Computed values

| Crystal | Symmetry | System | Functional | Remark | Lattice thermal conductivity at 300 K (1e21 defects/cm³) [W/(m K)] |
|---|---|---|---|---|---|
| 4H-SiC | P63mc | Au on Si's site, 4H polytype, hexagonal (h) Si site, charge -1, 2 unpaired electrons, no free-carrier scattering, averaged over directions | PBEsol (partly with r²SCAN force constants) + T-matrix and Boltzmann transport | the same calculation in r2SCAN missed its lab check on dopants that give free carriers; the defect's scattering is probably a little low; leaves out scattering by the defect's spin or reorientation; rough, as it's largely extrapolated to long waves; from a small supercell, whose images affect the defect strongly; rough, as its distortion may be an artifact of one k-point; the force constants are rough; sensitive to a small gap between the defect's levels | 24.3 |